Task: estimate the r²SCAN result for a neutral tantalum monovacancy (14-fold site) in Ta3Cu2 (I4/mmm) (25-atom cell, Cu-rich).
Answer: defect formation energy 3.13 eV

Task: estimate the SevenNet-l3i5 (machine-learned potential) result for Mn3Co (P4/mmm) (remark: doubtful: it relaxed to a cell whose proportions differ from the given one's by over 8%).
Answer: lowest optical phonon at the zone centre (negative if imaginary) 195.1 cm⁻¹